Ni2AgZnF8 in No. 65, neutral fluorine monovacancy (next to 1 Ag, 1 F and 2 Ni), 24-atom cell, chemical potentials of the pure elements; HSE (remark: not the ground state; doubtful: it includes the strain energy of another functional's geometry); formation energy 2.24 eV
Pb4Ti2ZrSnO12 in Fmm2; HSE (remark: doubtful: the cell and its end members may not have kept one structure); energy of mixing from Pb2TiSnO6 and Pb2TiZrO6 in the Pmm2 structure -5.969 meV/atom
Hf3FePt12 in P4/mmm, neutral Fe-on-Hf antisite (site 1 of 2), 32-atom cell, from the pure elements; SevenNet-l3i5 (machine-learned potential); formation energy 3.58 eV
Cd4ZnS5(100) in No. 44, thickness t = 8.1 Å; GGA-PBEsol; ionization potential 6.01 eV